Simulation summary

With harmonic transition-state theory on r2SCAN+rVV10//rev-vdW-DF2, we obtain for MoCl<sub>5</sub>(ads) → MoCl<sub>4</sub>(ads) + Cl(ads) on Mo(110) at a Cl precoverage of 8.0 nm⁻² (1.12 nm² cell) (remark: the same calculation in rev-vdW-DF2 missed its lab check on clean surfaces' barriers; the barrier may be too high, as the path starts above the reactants' lowest state; the layer rearranges into a higher form than its reference, and a lower one may exist; the barrier may be too low, as DFT didn't follow the whole path; any barrier to entering the layer is left out) a log10 of the reaction probability per collision from the gas (300 °C, if the layer doesn't block it) of 0.0.
Calculations on B on Si's site in 3C-SiC (space group F-43m) (charge -1, no free-carrier scattering, 1e20 defects/cm³) with HSE06 (partly with r2SCAN force constants) + T-matrix and Boltzmann transport (remark: the same calculation in r2SCAN missed its lab check on dopants that give free carriers; the defect's scattering is probably a little low) yield a mean phonon-defect scattering rate (2 THz) of 0.027 ns⁻¹, a mean phonon-defect scattering rate (3 THz) of 0.14 ns⁻¹, a mean phonon-defect scattering rate (4 THz) of 0.45 ns⁻¹, a mean phonon-defect scattering rate (6 THz) of 2.4 ns⁻¹, a mean phonon-defect scattering rate (8 THz) of 12 ns⁻¹ and a mean phonon-defect scattering rate (12 THz) of 80 ns⁻¹.
With DFT (r2SCAN), we obtain for an O atom (bonded to 2 In and 2 Ga; 2.65 Å from the defect) at an O vacancy holding two H (charge 0; as two H on metals; the missing O was bonded to 2 In and 2 Ga; nearest metals Ga at 1.8 Å, In at 2.1 Å, Ga at 2.4 Å, In at 2.5 Å and In at 3.6 Å) in a-InGaZnO<sub>4</sub> obtained at a quenching rate of 270 K ps⁻¹ (remark: not checked against measurements; a learned potential made the glass; with the core hole its sign may differ) an initial-state O 1s binding-energy shift (relative to its element's mean in the defect-free film) of 0.60 eV and an initial-state O 1s binding-energy shift (relative to the same atom without the defect) of 0.31 eV.
Calculations on Au-for-S substitution in a freestanding 1T-phase SnS<sub>2</sub> monolayer with rev-vdW-DF2 (remark: depends on the cell's size; a carrier spreads over the cell; not checked against measurements) yield a formation energy when neutral (from fcc Au and α-S) of 1.90 eV.
Calculations on dissociative ionization of gaseous IrF<sub>4</sub> into IrF<sub>3</sub> + F⁺ + 2 e⁻ by electron impact with PBE0-D3(BJ)//ωB97X-D3(BJ) (remark: not checked against measurements) yield a thermochemical threshold energy at 0 K of 21.29 eV.
With rev-vdW-DF2, we obtain for an acetylacetonate (acac) adlayer on Rh(211) (1.78 nm² cell, acac: acetylacetonate) a work function (2.2 per nm²) of 4.33 eV, a mean Bader charge per adsorbate (2.2 per nm²) of -0.56 e, a work function (2.8 per nm²) of 3.84 eV, a mean Bader charge per adsorbate (2.8 per nm²) of -0.57 e, a work function (3.4 per nm²) of 3.83 eV and a mean Bader charge per adsorbate (3.4 per nm²) of -0.54 e.
With a collision-limit estimate on CCSD(T)//PBE0-D3(BJ), we obtain for the gas-phase reaction GaMe2(NSi2H6) → GaMe2 + NSi2H6 (NSi2H6: disilylamido) (remark: not checked against measurements) a log10 of an upper bound on the high-pressure rate constant in s⁻¹ (200 °C) of -28.1, a log10 of an upper bound on the high-pressure rate constant in s⁻¹ (300 °C) of -19.8 and a log10 of an upper bound on the high-pressure rate constant in s⁻¹ (400 °C) of -14.0.
With rev-vdW-DF2, we obtain for the reaction Al(N(CH3)2)(Cp)* → Al(N(CH3)2)* + (Cp)* on Al-terminated Al3Ti(110) (remark: this method puts whole depositions too far uphill) a reaction energy (each species adsorbed separately) of 0.82 eV.
With ωB97M-V/SMD//B3LYP-D4, we obtain for Si–Si bond cleavage by aqueous HF<sub>2</sub>⁻ at the (100)-like SiH<sub>2</sub>-Si edge site of the H-terminated Si10 cage cluster (3 further explicit waters, etchant at 1 mol/L, associative path) (remark: this method missed its lab check) an electronic energy of the reactant complex relative to the separated reactants of -24.3 kJ/mol, an electronic energy of the first transition state relative to the separated reactants (Si-F forms and 2 H transfers) of 10.4 kJ/mol, an electronic energy of the first intermediate relative to the separated reactants (adduct) of -7.0 kJ/mol, an electronic energy of the second intermediate relative to the separated reactants (with the bond broken and a new group on the center) of 20.2 kJ/mol, an electronic energy of the third transition state relative to the separated reactants (H transfer) of 38.6 kJ/mol and an electronic energy of the product complex relative to the separated reactants of -111.5 kJ/mol.
With ωB97X-D3(BJ), we obtain for gaseous Se(OEt)2⁺ (doublet, cation of: diethoxoselenium) a Hirshfeld charge on the Se atom of 0.66 e, a least positive Hirshfeld charge on one ethoxo ligand of 0.17 e, a most positive Hirshfeld charge on one ethoxo ligand of 0.18 e, a Hirshfeld spin population on the Se atom of 0.64, a lowest Hirshfeld spin population on one ethoxo ligand of 0.18 and a highest Hirshfeld spin population on one ethoxo ligand of 0.19.
With PBE0-D3(BJ)//ωB97X-D3(BJ), we obtain for the gas-phase fragmentation of TiCl<sub>3</sub>(OSiH<sub>3</sub>) into separated SiH<sub>3</sub>O⁺ (isomerized) and TiCl<sub>3</sub>⁻ ions by inelastic electron scattering (remark: not checked against measurements) a thermochemical threshold energy at 0 K of 8.82 eV.
Calculations on CH3C(CH)N adsorbed on Co(0001) with rev-vdW-DF2 (remark: this method missed its lab check) yield a formation energy (against CH4(g), NH3(g) and H2(g)) of 2.71 eV.
Calculations on SiCl<sub>2</sub>I<sub>2</sub> adsorbed on δ-Ni<sub>2</sub>Si(100) (b < a < c setting) with Ni termination with RPBE//rev-vdW-DF2 (remark: the same calculation in rev-vdW-DF2 missed its lab check; some starts fell apart, so it may be short-lived) yield an adsorption energy (negative if bound) of -0.51 eV and a formation energy (against HCl(g), SiH4(g), HI(g) and H2(g)) of -3.01 eV.
Calculations on rutile TiO2 with 2 Al for Ti and 1 O vacancy in 16 formula units (lowest arrangement found, (001) film at 0% biaxial strain, space group Fmm2) with HSE06 on r2SCAN+rVV10 geometries (remark: not checked against measurements) yield a calculated band gap of 3.51 eV.
With HISS, we obtain for substitutional Pd on the Hf site (PdHf) in monoclinic hafnia (net spin 0 μB at charge -2 and 1 μB at charge -3) a mass-weighted displacement ΔQ between the charge states (-2/-3) of 2.39 amu^½ Å and a largest displacement of an atom between the charge states (-2/-3) of 0.20 Å.
Calculations on an O atom (bonded to 1 In, 1 Ga and 1 Zn; 3.97 Å from the defect) at interstitial H (charge +1; as a hydroxyl; nearest metals Zn at 2.2 Å, Ga at 2.4 Å, Zn at 2.4 Å, In at 2.6 Å and In at 2.8 Å) in amorphous In-Ga-Zn-O (In:Ga:Zn = 2:1:1) with DFT (r2SCAN) (remark: such values missed their lab check; a learned potential made the glass) yield a quadrupole coupling C_Q of ¹⁷O of 4.47 MHz and a field-gradient asymmetry η of 0.52.
Calculations on the band of the wag of NH2 bonded to Hf and Si (the higher in wavenumber of 2 such; one mode per cell) at the reacting site after the step N-H* + Hf(OMe)4 → N-Hf(OMe)3* + MeOH on β-Si<sub>3</sub>N<sub>4</sub>(0001) (NH<sub>2</sub>: 6.0 nm⁻², NH: 6.0 nm⁻²) (1.5 nm² cell) with DFT (PBEsol) (remark: not checked against measurements; the product may have lower forms; rough, from few k-points) yield an infrared intensity (per cell, summed over both in-plane directions) of 110 km/mol.
With r2SCAN+rVV10//rev-vdW-DF2, we obtain for Mo<sub>3</sub>Al<sub>8</sub> (space group C2/m, monoclinic) a harmonic enthalpy of formation at 298 K of -0.363 eV/atom.
Calculations on the (11-27)[1-100] symmetric tilt grain boundary in hcp Zr with DFT (r2SCAN) (remark: may depend on the cell's size) yield a shortest Zr-Zr distance of 2.75 Å.
With a collision-limit estimate on PBE0-D3(BJ), we obtain for the gas-phase reaction Ni(Me-amd)2 → Ni(Me-amd) + Me-amd (Me-amd: N,N'-dimethylacetamidinato) (remark: not checked against measurements) a log10 of an upper bound on the high-pressure rate constant in s⁻¹ (200 °C) of -17.0, a log10 of an upper bound on the high-pressure rate constant in s⁻¹ (300 °C) of -10.3 and a log10 of an upper bound on the high-pressure rate constant in s⁻¹ (400 °C) of -5.6.
Calculations on the gas-phase dissociative ionization e⁻ + Co(CO)2(NO)(CNMe) → Co(CO)2(CNMe) + NO⁺ + 2 e⁻ (CNMe: methyl isocyanide) with r2SCAN-D4//ωB97X-D3(BJ) (remark: not checked against measurements) yield a thermochemical threshold energy at 0 K of 12.18 eV.
With r2SCAN+rVV10, we obtain for a CuInP2S6-type monolayer of CuInP2Se6 at the transition state of uniform reversal with its dipole opposite to the polar form's (the polar form is taken with its dipole pointing up, in an applied vertical field D/ε0, positive upward, atoms held fixed) (remark: not checked against measurements) an energy relative to its polar form at -2 V/nm of 100.78 meV per 10-atom cell, an energy relative to its polar form at -1 V/nm of 107.91 meV per 10-atom cell, an energy relative to its polar form at -0.4 V/nm of 112.27 meV per 10-atom cell, an energy relative to its polar form at 0 V/nm of 115.20 meV per 10-atom cell, an energy relative to its polar form at 0.4 V/nm of 118.17 meV per 10-atom cell and an energy relative to its polar form at 1 V/nm of 122.65 meV per 10-atom cell.
With a collision-limit estimate on ωB97M(2)//PBE0-D3(BJ), we obtain for the gas-phase reaction La(NEt2)3 → La(NEt2)2 + NEt2 (remark: not checked against measurements) a log10 of an upper bound on the high-pressure rate constant in s⁻¹ (200 °C) of -16.6, a log10 of an upper bound on the high-pressure rate constant in s⁻¹ (300 °C) of -10.1 and a log10 of an upper bound on the high-pressure rate constant in s⁻¹ (400 °C) of -5.6.
Calculations on interstitial H in amorphous In-Ga-Zn oxide (In:Ga:Zn = 3:1:2) with hybrid DFT (HSE06) (remark: a learned potential made the glass; not checked against measurements; the RPA puts such levels lower in energy; some of its traps are shallow in r2SCAN, and may ionise in a larger cell) yield a standard deviation over sites of the transition level (+1/-1) of 0.26 eV and a standard deviation over sites of the transition level (+1/-1, after any downhill hop at each charge) of 0.25 eV.